Calculated properties

Task: estimate the PBE0-D3(BJ) result for the gas-phase reaction Ru(allyl)2(cod) + H2 → Ru(allyl)H(cod) + propene (cod: 1,5-cyclooctadiene) (remark: not checked against measurements; a species has a lower, rearranged form).
Answer: reaction enthalpy change, ΔH<sub>rxn</sub> (298 K) 50.1 kJ mol⁻¹ and entropy of reaction at 298 K and 1 bar 102 J/(mol K)

Q: What does rev-vdW-DF2//PBE0-D3(BJ) give for the gas-phase reaction Al(CH2CHCH2)(CH3)2 → Al(CH2CHCH)(CH3) + CH4 (remark: not checked against measurements)?
A: The molar enthalpy of reaction at 298 K is 88.5 kJ mol⁻¹.

Task: estimate the PBE0-D3(BJ)//ωB97X-D3(BJ) result for the gas-phase reaction HfCpCl3 + HOSiH2OSiH2OH → Hf(OSiH2OSiH2OH)Cl3 + CpH (second reactant: a molecular model of a pair of neighbouring silanols; surface modeled: silica) (remark: not checked against measurements; the new group bends back onto the metal, which a surface may not allow).
Answer: enthalpy change from reactants to products at 298 K -28.2 kJ mol⁻¹

Task: estimate the ωB97M-V//PBE0-D3(BJ) result for the gas-phase reaction InH2(SMe) → InH + MeSH (remark: not checked against measurements).
Answer: reaction enthalpy change, ΔH<sub>rxn</sub> (298 K) 90.3 kJ mol⁻¹, free energy change ΔG for the reaction at 298 K, 1 bar 52 kJ mol⁻¹, free energy change ΔG for the reaction at 500 K, 1 bar 26 kJ mol⁻¹ and free energy change ΔG for the reaction at 700 K, 1 bar 0.0 kJ mol⁻¹

Task: estimate the ωB97M-V//ωB97X-D3(BJ) result for MoOCl<sub>3</sub> + SiCl<sub>2</sub> → MoO(SiCl<sub>3</sub>)Cl<sub>2</sub> (insertion, gas phase) (remark: this method missed its lab check on transition metals' reaction enthalpies).
Answer: enthalpy change from reactants to products at 298 K -169.5 kJ mol⁻¹, free enthalpy of reaction Δ<sub>r</sub>G at 100 °C and 1 bar -100.5 kJ mol⁻¹, free enthalpy of reaction Δ<sub>r</sub>G at 200 °C and 1 bar -81.1 kJ mol⁻¹, free enthalpy of reaction Δ<sub>r</sub>G at 300 °C and 1 bar -61.7 kJ mol⁻¹ and free enthalpy of reaction Δ<sub>r</sub>G at 400 °C and 1 bar -42.3 kJ mol⁻¹

Task: estimate the PBE0-D3(BJ)//ωB97X-D3(BJ) result for the vapor-phase conversion of Nb(CH<sub>3</sub>)<sub>3</sub>Cl<sub>2</sub> and SiH<sub>3</sub> into Nb(CH<sub>3</sub>)<sub>3</sub>Cl and SiH<sub>3</sub>Cl by an abstraction mechanism (remark: the same calculation in ωB97M-V missed its lab check on transition metals' reaction enthalpies).
Answer: enthalpy change from reactants to products at 298 K -75.0 kJ mol⁻¹

Q: What does optB88-vdW//PBE0-D3(BJ) give for the gas-phase reaction Ta((CH3)3CN)(N(CH3)2)3 → Ta((CH3)3CN)(CH3NCH2)(N(CH3)2) + HN(CH3)2 (remark: not checked against measurements)?
A: The molar enthalpy of reaction at 298 K is 261.0 kJ mol⁻¹.

Task: estimate the r2SCAN-D4//PBE0-D3(BJ) result for the gas-phase reaction SiH3OC(CF3)(CHC(CF3)(O)) → SiHOC(CF3)(CHC(CF3)(O)) + H2 (remark: not checked against measurements; a ground state's spin is unsure).
Answer: molar enthalpy of reaction at 298 K 116.1 kJ mol⁻¹

Q: What does r2SCAN-D4//ωB97X-D3(BJ) give for the gas-phase reaction Ru(chd)(CO)2 + C6H5OH → RuH(OC6H5)(chd)(CO)2 (second reactant: a molecular model of a phenolic hydroxyl; surface modeled: an oxidised carbon mask, or a resist; chd: 1,3-cyclohexadiene) (remark: not checked against measurements)?
A: The enthalpy change from reactants to products at 298 K is -36.6 kJ mol⁻¹.

Q: What does r2SCAN-D4//PBE0-D3(BJ) give for the gas-phase reaction Ga(NHMe)3 → GaH(NHMe)2 + HN=CH2 (remark: not checked against measurements)?
A: The reaction enthalpy change, ΔH<sub>rxn</sub> (298 K) is 125.0 kJ mol⁻¹.

Q: What does r2SCAN+rVV10//PBE0-D3(BJ) give for the gas-phase reaction WO2I → WO2 + I (remark: not checked against measurements)?
A: The molar enthalpy of reaction at 298 K is 339.3 kJ mol⁻¹.

Task: estimate the ωB97M(2)//PBE0-D3(BJ) result for the gas-phase reaction Cu(hfac)(vtms) + H2 → CuH(vtms) + Hhfac (hfac: hexafluoroacetylacetonato, vtms: vinyltrimethylsilane) (remark: not checked against measurements).
Answer: reaction enthalpy change, ΔH<sub>rxn</sub> (298 K) 176.5 kJ mol⁻¹

Task: estimate the optB88-vdW//PBE0-D3(BJ) result for the gas-phase reaction MoOF3 → MoOF2 + F.
Answer: molar enthalpy of reaction at 298 K 492.4 kJ mol⁻¹

Task: estimate the r2SCAN-D4//PBE0-D3(BJ) result for the gas-phase reaction Zn(iBu)Cl → ZnHCl + Me2C=CH2 (remark: not checked against measurements).
Answer: reaction enthalpy change, ΔH<sub>rxn</sub> (298 K) 95.5 kJ mol⁻¹

Task: estimate the ωB97M-V//ωB97X-D3(BJ) result for the gas-phase reaction Ru(C2H5)Cp(CO) + SiF(OH)(OSiH3)2 → RuH(OSiF(OSiH3)2)(C2H5)Cp(CO) (second reactant: a molecular model of a silanol beside a fluoride; surface modeled: silica) (remark: not checked against measurements; a species has a lower, rearranged form).
Answer: enthalpy change from reactants to products at 298 K 18.3 kJ mol⁻¹, free enthalpy of reaction Δ<sub>r</sub>G at 100 °C and 1 bar 96.8 kJ mol⁻¹, free enthalpy of reaction Δ<sub>r</sub>G at 200 °C and 1 bar 118.5 kJ mol⁻¹, free enthalpy of reaction Δ<sub>r</sub>G at 300 °C and 1 bar 140.2 kJ mol⁻¹ and free enthalpy of reaction Δ<sub>r</sub>G at 400 °C and 1 bar 161.9 kJ mol⁻¹

Task: estimate the PBE0-D3(BJ) result for the gas-phase reaction RuCp(allyl)(CO) + NH3 → RuCp(NH2)(CO) + propene (remark: not checked against measurements).
Answer: reaction enthalpy change, ΔH<sub>rxn</sub> (298 K) 96.9 kJ mol⁻¹ and entropy of reaction at 298 K and 1 bar 44 J/(mol K)

Q: What does r2SCAN-D4//ωB97X-D3(BJ) give for the gas-phase protolysis Ir(acac)(CO)2 + HI → IrI(CO)2 + Hacac (Hacac: acetylacetone (enol), acac: acetylacetonate) (remark: the same calculation in ωB97M-V missed its lab check on transition metals' reaction enthalpies)?
A: The enthalpy change from reactants to products at 298 K is 63.2 kJ mol⁻¹.

Task: estimate the ωB97M-V//PBE0-D3(BJ) result for the gas-phase reaction Ti(OEt)4 → Ti(OH)(OEt)3 + C2H4 (remark: not checked against measurements).
Answer: reaction enthalpy change, ΔH<sub>rxn</sub> (298 K) 60.1 kJ mol⁻¹, free energy change ΔG for the reaction at 298 K, 1 bar 14 kJ mol⁻¹, free energy change ΔG for the reaction at 500 K, 1 bar -21 kJ mol⁻¹ and free energy change ΔG for the reaction at 700 K, 1 bar -57 kJ mol⁻¹

Task: estimate the ωB97M-V//ωB97X-D3(BJ) result for SiH<sub>2</sub>Cl<sub>2</sub> + SiF<sub>2</sub> → SiH<sub>2</sub>ClSiClF<sub>2</sub> (insertion, gas phase).
Answer: enthalpy change from reactants to products at 298 K -112.4 kJ mol⁻¹, free enthalpy of reaction Δ<sub>r</sub>G at 100 °C and 1 bar -54.3 kJ mol⁻¹, free enthalpy of reaction Δ<sub>r</sub>G at 200 °C and 1 bar -38.1 kJ mol⁻¹, free enthalpy of reaction Δ<sub>r</sub>G at 300 °C and 1 bar -22.1 kJ mol⁻¹ and free enthalpy of reaction Δ<sub>r</sub>G at 400 °C and 1 bar -6.1 kJ mol⁻¹

Task: estimate the r2SCAN-D4//ωB97X-D3(BJ) result for the metathesis reaction Co(CH<sub>2</sub>CHCH<sub>2</sub>)(CO)<sub>3</sub>(g) + SiH<sub>3</sub>N(CH<sub>3</sub>)<sub>2</sub>(g) → Co(N(CH<sub>3</sub>)<sub>2</sub>)(CO)<sub>3</sub>(g) + SiH<sub>3</sub>CH<sub>2</sub>CHCH<sub>2</sub>(g) (remark: not checked against measurements; a ground state's spin is unsure).
Answer: enthalpy change from reactants to products at 298 K 133.0 kJ mol⁻¹

Q: What does ωB97M-V//ωB97X-D3(BJ) give for the oxidative addition reaction Ni(PF<sub>3</sub>)<sub>3</sub> + SiH<sub>4</sub> → NiH(SiH<sub>3</sub>)(PF<sub>3</sub>)<sub>3</sub> in the gas phase (remark: this method missed its lab check on transition metals' reaction enthalpies; a species has a lower, rearranged form; a species is a high-lying triplet, not what would really form)?
A: The enthalpy change from reactants to products at 298 K is 175.7 kJ mol⁻¹, the free enthalpy of reaction Δ<sub>r</sub>G at 100 °C and 1 bar is 221.4 kJ mol⁻¹, the free enthalpy of reaction Δ<sub>r</sub>G at 200 °C and 1 bar is 233.8 kJ mol⁻¹, the free enthalpy of reaction Δ<sub>r</sub>G at 300 °C and 1 bar is 246.0 kJ mol⁻¹ and the free enthalpy of reaction Δ<sub>r</sub>G at 400 °C and 1 bar is 258.0 kJ mol⁻¹.

Q: What does ωB97M-V//ωB97X-D3(BJ) give for the vapor-phase conversion of TiBr<sub>4</sub> and SiH<sub>3</sub> into TiBr<sub>3</sub> and SiH<sub>3</sub>Br by an abstraction mechanism (remark: this method missed its lab check on transition metals' reaction enthalpies)?
A: The enthalpy change from reactants to products at 298 K is -116.3 kJ mol⁻¹, the free enthalpy of reaction Δ<sub>r</sub>G at 100 °C and 1 bar is -124.2 kJ mol⁻¹, the free enthalpy of reaction Δ<sub>r</sub>G at 200 °C and 1 bar is -126.5 kJ mol⁻¹, the free enthalpy of reaction Δ<sub>r</sub>G at 300 °C and 1 bar is -128.7 kJ mol⁻¹ and the free enthalpy of reaction Δ<sub>r</sub>G at 400 °C and 1 bar is -131.0 kJ mol⁻¹.

Task: estimate the PBE0-D3(BJ)//ωB97X-D3(BJ) result for the gas-phase protolysis Mo(CH2CHCH2)Cp(CO)2 + HCOOH → Mo(CH2CHCH2)(HCOO)(CO)2 + CpH (remark: the same calculation in ωB97M-V missed its lab check on transition metals' reaction enthalpies).
Answer: enthalpy change from reactants to products at 298 K 113.4 kJ mol⁻¹

Task: estimate the PBE0-D3(BJ)//ωB97X-D3(BJ) result for the gas-phase reaction HfI4 + SiH(OSiH3)3 → Hf(Si(OSiH3)3)I3 + HI (second reactant: a molecular model of a hydride; surface modeled: silica) (remark: not checked against measurements; the new group bends back onto the metal, which a surface may not allow).
Answer: enthalpy change from reactants to products at 298 K 183.0 kJ mol⁻¹